DFT results

DFT (PBEsol) gives Ir7Ni [C2/m] (+2.4% biaxial strain in the (100) plane) a calculated Eg of 0.00 eV. r²SCAN+SOC gives LaGeSn [I-4m2] a calculated Eg of 0.00 eV.